Within r2SCAN, tetragonal LaRh2As2 (lanthanum rhodium arsenide) in P4/nmm, #129 (biaxially strained by +1.5% in the (001) plane) is found to have a relative change in the (001) interplanar spacing of -1.705 %. Within PBE, tetragonal Hf-Co-Ga compound HfCoGa5 in P4/mmm, #123 (biaxially strained by +0.5% in the (001) plane) is found to have a relative change in the (001) interplanar spacing of -0.359 %. BaPbNb2O6 in P4mm (+2% biaxial strain in the (001) plane) was studied in PBEsol, where its relative change in the (001) interplanar spacing equals -0.951 %. tetragonal tungsten triselenide (WSe3) in P4/mbm, #127 (biaxially strained by +1.5% in the (001) plane) was studied in PBE+D3(BJ), where its relative change in the (001) interplanar spacing equals -0.588 %. trigonal InTe2 (indium telluride) in P-3m1, #164 (biaxially strained by -2% in the (001) plane) was studied in PBE, where its relative change in the (001) interplanar spacing equals 2.352 %. tetragonal NaLiFe2P2 (sodium lithium iron phosphide) in P4mm, #99 (biaxially strained by -1% in the (001) plane) was studied in PBEsol, where its relative change in the (001) interplanar spacing equals 1.083 %. tetragonal ordered CdSe0.5S0.5 in P-4m2, #115 (biaxially strained by +1.5% in the (001) plane) was studied in PBE, where its relative change in the (001) interplanar spacing equals -2.112 %. tetragonal lead zirconate titanate 50/50 (Pb2ZrTiO6) in P4mm, #99 (biaxially strained by +2.4% in the (001) plane) was studied in PBEsol, where its relative change in the (001) interplanar spacing equals -2.985 %. Within r2SCAN, BaSrZr2O6 in P4/mmm (+3.6% biaxial strain in the (001) plane) is found to have a relative change in the (001) interplanar spacing of -1.575 %. Within PBE, tetragonal Nb-Bi compound NbBi in I41md, #109 (biaxially strained by +1.6% in the (001) plane) is found to have a relative change in the (001) interplanar spacing of -1.648 %. tetragonal copper monoxide (CuO) in P42/mmc, #131 (biaxially strained by -1.5% in the (001) plane) was studied in PBE (remark: doubtful), where its relative change in the (001) interplanar spacing equals 1.188 %. Within PBEsol, tetragonal BaSrHf2O6 (barium strontium hafnium oxide) in P4/mmm, #123 (biaxially strained by -1.5% in the (001) plane) is found to have a relative change in the (001) interplanar spacing of 0.706 %.